Calculated properties

At the r²SCAN level, tetragonal Nb₆PtGa intermetallic in #139 shows a zz component of the Ga electric-field-gradient tensor in its principal axis system of -5.64 ×10²¹ V/m², an electric field gradient asymmetry η at the gallium nucleus of 0.00, a Ga quadrupolar coupling constant CQ (absolute value) of 23.3 MHz and a maximum gallium nuclear quadrupole resonance (NQR) frequency of 11.7 MHz. At the r²SCAN level, cubic lanthanum palladium silicide LaPd₄Si₁₂ in #204 shows a zz component of the La electric-field-gradient tensor in its principal axis system of 0.00 ×10²¹ V/m², a zz component of the Pd electric-field-gradient tensor in its principal axis system of 1.47 ×10²¹ V/m², an electric field gradient asymmetry η at the palladium nucleus of 0.00, a Pd quadrupolar coupling constant CQ (absolute value) of 23.4 MHz, a maximum palladium nuclear quadrupole resonance (NQR) frequency of 7.02 MHz and a zz component of the Si electric-field-gradient tensor in its principal axis system of -2.85 ×10²¹ V/m². According to r²SCAN, tetragonal BaMgAg₂In intermetallic in #119 has a zz component of the Ba electric-field-gradient tensor in its principal axis system of 1.85 ×10²¹ V/m², an electric field gradient asymmetry η at the barium nucleus of 0.00, a Ba quadrupolar coupling constant CQ (absolute value) of 10.5 MHz, a maximum barium nuclear quadrupole resonance (NQR) frequency of 5.27 MHz, a zz component of the Mg electric-field-gradient tensor in its principal axis system of 0.35 ×10²¹ V/m² and an electric field gradient asymmetry η at the magnesium nucleus of 0.00. At the r²SCAN level, tetragonal Ta₂MnPd₉ intermetallic in #123 shows a zz component of the Mn electric-field-gradient tensor in its principal axis system of 0.95 ×10²¹ V/m², an electric field gradient asymmetry η at the manganese nucleus of 0.03, a Mn quadrupolar coupling constant CQ (absolute value) of 7.59 MHz and a maximum manganese nuclear quadrupole resonance (NQR) frequency of 2.28 MHz. According to r²SCAN, monoclinic Y₆GaSe₂S₃ in #12 has a zz component of the Ga electric-field-gradient tensor in its principal axis system of 0.52 ×10²¹ V/m², an electric field gradient asymmetry η at the gallium nucleus of 0.51, a Ga quadrupolar coupling constant CQ (absolute value) of 2.15 MHz, a maximum gallium nuclear quadrupole resonance (NQR) frequency of 1.12 MHz, a zz component of the Se electric-field-gradient tensor in its principal axis system of 2.21 ×10²¹ V/m² and an electric field gradient asymmetry η at the selenium nucleus of 0.09. According to r²SCAN, Ti2WSn in P4/mmm has a zz component of the Sn electric-field-gradient tensor in its principal axis system of -6.33 ×10²¹ V/m² and an electric field gradient asymmetry η at the tin nucleus of 0.00. At the r²SCAN level, cubic La₄CoAl intermetallic in #216 shows a zz component of the Co electric-field-gradient tensor in its principal axis system of 4.22 ×10²¹ V/m², an electric field gradient asymmetry η at the cobalt nucleus of 0.00, a Co quadrupolar coupling constant CQ (absolute value) of 42.8 MHz, a maximum cobalt nuclear quadrupole resonance (NQR) frequency of 9.18 MHz, a zz component of the Al electric-field-gradient tensor in its principal axis system of 0.24 ×10²¹ V/m² and an electric field gradient asymmetry η at the aluminum nucleus of 0.00. According to r²SCAN, wurtzite BP has a zz component of the B electric-field-gradient tensor in its principal axis system of 0.143 ×10²¹ V/m², an electric field gradient asymmetry η at the boron nucleus of 0.00, a B quadrupolar coupling constant CQ (absolute value) of 0.141 MHz, a maximum boron nuclear quadrupole resonance (NQR) frequency of 0.070 MHz, a zz component of the P electric-field-gradient tensor in its principal axis system of 0.56 ×10²¹ V/m² and an electric field gradient asymmetry η at the phosphorus nucleus of 0.00. At the r²SCAN level, monoclinic Ni₂Ga intermetallic in #12 shows a zz component of the Ga electric-field-gradient tensor in its principal axis system of 2.91 ×10²¹ V/m², an electric field gradient asymmetry η at the gallium nucleus of 0.25, a Ga quadrupolar coupling constant CQ (absolute value) of 12.0 MHz and a maximum gallium nuclear quadrupole resonance (NQR) frequency of 6.07 MHz. At the r²SCAN level, CrMn2Ni in P4/mmm shows a zz component of the Cr electric-field-gradient tensor in its principal axis system of 0.39 ×10²¹ V/m², an electric field gradient asymmetry η at the chromium nucleus of 0.00, a Cr quadrupolar coupling constant CQ (absolute value) of 1.42 MHz, a maximum chromium nuclear quadrupole resonance (NQR) frequency of 0.712 MHz, a zz component of the Mn electric-field-gradient tensor in its principal axis system of -0.63 ×10²¹ V/m² and an electric field gradient asymmetry η at the manganese nucleus of 0.00. According to r²SCAN, hexagonal CaAu₉Bi₂ intermetallic in #194 has a zz component of the Ca electric-field-gradient tensor in its principal axis system of 1.88 ×10²¹ V/m², an electric field gradient asymmetry η at the calcium nucleus of 0.00, a Ca quadrupolar coupling constant CQ (absolute value) of 1.86 MHz, a maximum calcium nuclear quadrupole resonance (NQR) frequency of 0.398 MHz, a zz component of the Bi electric-field-gradient tensor in its principal axis system of -4.65 ×10²¹ V/m² and an electric field gradient asymmetry η at the bismuth nucleus of 0.00. According to r2SCAN+rVV10, tetragonal strontium scandium bismuth phosphide Sr₂Sc₂Bi₂P in #139 has a zz component of the P electric-field-gradient tensor in its principal axis system of 2.76 ×10²¹ V/m² and an electric field gradient asymmetry η at the phosphorus nucleus of 0.00. At the r²SCAN level, hexagonal lanthanum silver aluminum silicide La₃AgAl₃Si₂ in #189 shows a zz component of the La electric-field-gradient tensor in its principal axis system of 6.03 ×10²¹ V/m², an electric field gradient asymmetry η at the lanthanum nucleus of 0.00, a La quadrupolar coupling constant CQ (absolute value) of 30.0 MHz, a maximum lanthanum nuclear quadrupole resonance (NQR) frequency of 6.43 MHz, a zz component of the Ag electric-field-gradient tensor in its principal axis system of -3.05 ×10²¹ V/m² and an electric field gradient asymmetry η at the silver nucleus of 0.00. At the r2SCAN+U level, trigonal nickel vanadium oxide NiV₂O₆ in #162 shows a zz component of the Ni electric-field-gradient tensor in its principal axis system of -0.30 ×10²¹ V/m², an electric field gradient asymmetry η at the nickel nucleus of 0.00, a Ni quadrupolar coupling constant CQ (absolute value) of 1.17 MHz, a maximum nickel nuclear quadrupole resonance (NQR) frequency of 0.583 MHz, a zz component of the V electric-field-gradient tensor in its principal axis system of 0.55 ×10²¹ V/m² and an electric field gradient asymmetry η at the vanadium nucleus of 0.00. At the r²SCAN level, orthorhombic calcium platinum boride Ca₂PtB₁₀ in #55 shows a zz component of the Ca electric-field-gradient tensor in its principal axis system of 1.25 ×10²¹ V/m², an electric field gradient asymmetry η at the calcium nucleus of 0.19, a Ca quadrupolar coupling constant CQ (absolute value) of 1.24 MHz and a maximum calcium nuclear quadrupole resonance (NQR) frequency of 0.264 MHz. According to r2SCAN+U+rVV10, RbSn2VBr8 in P-1 has a zz component of the V electric-field-gradient tensor in its principal axis system of -7.72 ×10²¹ V/m², an electric field gradient asymmetry η at the vanadium nucleus of 0.13, a V quadrupolar coupling constant CQ (absolute value) of 9.71 MHz and a maximum vanadium nuclear quadrupole resonance (NQR) frequency of 2.08 MHz. According to r2SCAN+rVV10, rhombohedral ordered NaSn₀.₅Ge₀.₅Cl₃ in #146 has a zz component of the Sn electric-field-gradient tensor in its principal axis system of -13.5 ×10²¹ V/m², an electric field gradient asymmetry η at the tin nucleus of 0.00, a zz component of the Ge electric-field-gradient tensor in its principal axis system of -7.53 ×10²¹ V/m², an electric field gradient asymmetry η at the germanium nucleus of 0.00, a Ge quadrupolar coupling constant CQ (absolute value) of 35.7 MHz and a maximum germanium nuclear quadrupole resonance (NQR) frequency of 5.95 MHz. At the r²SCAN level, monoclinic sodium mercury actinium fluoride NaHg₂AcF₈ in #10 shows a zz component of the Na electric-field-gradient tensor in its principal axis system of 1.13 ×10²¹ V/m², an electric field gradient asymmetry η at the sodium nucleus of 0.86, a Na quadrupolar coupling constant CQ (absolute value) of 2.85 MHz, a maximum sodium nuclear quadrupole resonance (NQR) frequency of 1.59 MHz, a zz component of the Ac electric-field-gradient tensor in its principal axis system of 10.7 ×10²¹ V/m² and an electric field gradient asymmetry η at the actinium nucleus of 0.75. At the r²SCAN level, Pa2MoSi2 in P4/mbm shows a zz component of the Mo electric-field-gradient tensor in its principal axis system of 13.3 ×10²¹ V/m², an electric field gradient asymmetry η at the molybdenum nucleus of 0.00, a Mo quadrupolar coupling constant CQ (absolute value) of 7.08 MHz, a maximum molybdenum nuclear quadrupole resonance (NQR) frequency of 2.13 MHz, a zz component of the Si electric-field-gradient tensor in its principal axis system of 2.02 ×10²¹ V/m² and an electric field gradient asymmetry η at the silicon nucleus of 0.39. At the r²SCAN level, orthorhombic zirconium aluminum carbide Zr₆AlC₄ in #63 shows a zz component of the Al electric-field-gradient tensor in its principal axis system of 1.44 ×10²¹ V/m², an electric field gradient asymmetry η at the aluminum nucleus of 0.03, an Al quadrupolar coupling constant CQ (absolute value) of 5.09 MHz and a maximum aluminum nuclear quadrupole resonance (NQR) frequency of 1.53 MHz. At the r2SCAN+U level, rhombohedral strontium plutonium oxide Sr₃PuO₆ in #148 shows a zz component of the Sr electric-field-gradient tensor in its principal axis system of -3.93 ×10²¹ V/m², an electric field gradient asymmetry η at the strontium nucleus of 0.21, a Sr quadrupolar coupling constant CQ (absolute value) of 29.0 MHz and a maximum strontium nuclear quadrupole resonance (NQR) frequency of 4.81 MHz. According to r²SCAN, hexagonal Pd₆GeSi₂ in #189 has a zz component of the Ge electric-field-gradient tensor in its principal axis system of 0.57 ×10²¹ V/m², an electric field gradient asymmetry η at the germanium nucleus of 0.00, a Ge quadrupolar coupling constant CQ (absolute value) of 2.71 MHz, a maximum germanium nuclear quadrupole resonance (NQR) frequency of 0.452 MHz, a zz component of the Si electric-field-gradient tensor in its principal axis system of 3.35 ×10²¹ V/m² and an electric field gradient asymmetry η at the silicon nucleus of 0.00. At the r²SCAN level, orthorhombic NiPd₃Cu₄ intermetallic in #71 shows a zz component of the Ni electric-field-gradient tensor in its principal axis system of 1.89 ×10²¹ V/m², an electric field gradient asymmetry η at the nickel nucleus of 0.39, a Ni quadrupolar coupling constant CQ (absolute value) of 7.41 MHz and a maximum nickel nuclear quadrupole resonance (NQR) frequency of 3.80 MHz. According to r²SCAN, cubic silver gallium chromium sulfide AgGaCr₄S₈ in #216 has a zz component of the Cr electric-field-gradient tensor in its principal axis system of -0.62 ×10²¹ V/m², an electric field gradient asymmetry η at the chromium nucleus of 0.27, a Cr quadrupolar coupling constant CQ (absolute value) of 2.24 MHz and a maximum chromium nuclear quadrupole resonance (NQR) frequency of 1.13 MHz.